Task: estimate the r²SCAN result for LaAl2 (space group P6/mmm, hexagonal).
Answer: lowest optical phonon at the zone centre (negative if imaginary) 150.3 cm⁻¹

Q: What does RPBE give for Cs2Sr8Si3S5 (space group Fmm2, orthorhombic) (remark: doubtful)?
A: The density of states within about 0.4 eV of the Fermi level is 0.460 states/eV per atom.